Calculated properties

With PBE, we obtain for the copper indium scandium oxide Cu2InScO4 (#164) a shear modulus (Hill average) of 40.92 GPa, a Young's modulus (Hill average) of 110.9 GPa, an elastic constant C11 of 182.7 GPa, an elastic constant C13 of 94.58 GPa and an elastic constant C44 of 19.29 GPa.
Calculations on TlGaBi2 intermetallic (#123) ((001)-plane biaxial strain: +1%) with PET-OMAD-S (machine-learned potential) yield a volume of 27.7 Å³/atom.
Calculations on the cesium silver oxide Cs3AgO (#194) ((10-10)-plane biaxial strain: -2%) with PBEsol (remark: without LO-TO splitting) yield a top optical phonon of 325 cm-1.
With revPBE, we obtain for NiCu (P-6m2) (remark: doubtful: it includes the strain energy of another functional's geometry) an energy of formation of 0.07 eV/atom.